Calculated properties

Within PBEsol+DMFT, hexagonal TiWSe₂Te₂ in P-6m2 (using the NbWSe₂Te₂ cell parameters) is found to have a largest persistent d-electron local moment in the paramagnet of 0.151 μB, a maximum instantaneous local moment of a d shell of 1.608 μB and a quasi-particle mass in units of the bare band mass of 1.099. Within PBEsol+DMFT, orthorhombic Hf₅VPd₄ in Cmmm is found to have a largest persistent d-electron local moment in the paramagnet of 1.778 μB and a maximum instantaneous local moment of a d shell of 2.495 μB.